Computed values

Q: What does DFT (PBEsol) give for the monoclinic Cu2 Sb1 Te3 (010) surface (Cc) (d_slab = 7.3 Å)?
A: The work function is 4.83 eV.

Q: What does DFT (PBEsol) give for Mg substituting for Ni in Ni3N (P6322) (1 in 18)?
A: The DOS within ~0.4 eV of E_F is 0.593 states/eV per atom.

Q: What does DFT (PBEsol) give for Sr4Mg3Al (P4/mmm)?
A: The cell volume per atom is 33.6 Å3/atom.

Task: estimate the r2SCAN meta-GGA result for tetragonal Co6 Ir1 Ta1 (P4/mmm).
Answer: DOS within ~0.4 eV of E_F 0.858 states/eV per atom, degree of spin polarisation around E_F -53.01 % and maximum local spin moment 1.854 μB

Q: What does DFT-LDA give for monoclinic Mg2 O6 Ti1 Zr1 (P2₁/c) (remark: doubtful: it includes the strain energy of another functional's geometry)?
A: The ΔH_mix relative to MgTiO₃ (Pnma) and MgZrO₃ (Pnma) is 13.96 meV atom⁻¹.

Q: What does DFT (PBEsol) give for the (100) surface of HfNi2B2 (I4/mmm) (10.2 Å film)?
A: The surface energy σ is 3.38 J/m².

Q: What does WC give for tetragonal Ca1 Ga4 Ti2 (I4/mmm)?
A: The calculated energy band gap is 0.00 eV.

Q: What does DD-PBE0 give for bromine at the chlorine position in cubic perovskite TlMnCl₃ (Pm-3m) (1 out of 18)?
A: The calculated widest DOS gap near the Fermi level E_F is 5.215 eV, the calculated energy gap between occupied and unoccupied states is 5.215 eV, the M_tot per cell is 0.000 μB and the maximum local spin moment is 4.565 μB.

Task: estimate the AM05 result for iron at the rhodium position in cubic Hf2 Rh1 Ru1 (Fm-3m) (1 out of 8).
Answer: DOS within ~0.4 eV of E_F 0.721 states/eV per atom, degree of spin polarisation around E_F 3.33 %, M_tot per cell 0.938 μB and maximum local spin moment 0.884 μB

Task: estimate the GAM result for the (100) surface of Ag4TeO5 (I4/m) (12.4 Å film) (remark: doubtful: it includes the strain energy of another functional's geometry).
Answer: surface energy σ 0.80 J/m²

Task: estimate the r2SCAN+D3(BJ)-ATM result for the orthorhombic Br1 F1 O1 Sn2 (110) surface (Cmme) (d_slab = 7.7 Å).
Answer: EA 3.22 eV

Q: What does HSE06 hybrid DFT give for the (100) surface of ThRh2B2C (I4/mmm) (5.8 Å film) (remark: doubtful: it includes the strain energy of another functional's geometry)?
A: The surface energy σ is 2.40 J/m².

Task: estimate the r2SCAN meta-GGA result for the tetragonal Al1 Fe2 (100) surface (I4/mmm) (d_slab = 5.7 Å).
Answer: net magnetization 1.75 Bohr magnetons per atom

Q: What does DFT-LDA give for platinum at the gold position in hexagonal Au1 Ba1 Cu1 (P-6m2) (1 out of 8) (remark: doubtful)?
A: The DOS within ~0.4 eV of E_F is 0.375 states/eV per atom.

Task: estimate the HSE06 hybrid DFT result for the (11-20) surface of BaSrAu4 (P6/mmm) (9.5 Å film) (remark: doubtful: it includes the strain energy of another functional's geometry).
Answer: surface energy σ 0.68 J/m²

Q: What does optB88-vdW give for the hexagonal Ga3 Rh1 Sc2 (10-10) surface (P6₃/mmc) (d_slab = 9.1 Å)?
A: The work function is 3.72 eV.

Task: estimate the HSE06 hybrid DFT result for the hexagonal Co3 Ge1 Hf2 (10-10) surface (P6₃/mmc) (d_slab = 12.9 Å).
Answer: calculated energy band gap 0.00 eV

Q: What does HSE03 give for Pt6Cu5Sb (Immm)?
A: The calculated energy band gap is 0.00 eV.

Task: estimate the WC result for the monoclinic C3 Sc2 W2 (110) surface (C2/m) (d_slab = 9.1 Å).
Answer: work function 2.90 eV

Task: estimate the r2SCAN+D3(BJ) result for a neutral phosphorus-on-indium antisite (next to 3 P and 1 Sb) in trigonal Ga1 In2 P1 Sb2 (P3m1) (24-atom supercell, referenced to the pure elements).
Answer: defect formation energy 2.62 eV

Task: estimate the HSE06 hybrid DFT result for tetragonal Hf1 Mo1 Sb1 (I4/mmm).
Answer: elastic stiffness c33 241.7 GPa, elastic stiffness c44 27.26 GPa and Poisson's ratio ν_H in the Hill approximation 0.306

Q: What does r2SCAN meta-GGA give for Pt3Sn2 (Cmcm)?
A: The DOS within ~0.4 eV of E_F is 0.371 states/eV per atom.

Task: estimate the optB88-vdW result for the cubic Rh3 Ti1 (111) surface (Pm-3m) (d_slab = 8.8 Å) (remark: doubtful: it includes the strain energy of another functional's geometry).
Answer: surface energy σ 2.40 J/m²

Q: What does DFT (PBEsol) give for rhombohedral Ir2 Rh1 Sc4 (R-3m) (remark: without LO-TO splitting)?
A: The ω_max(Γ) is 276 cm⁻¹.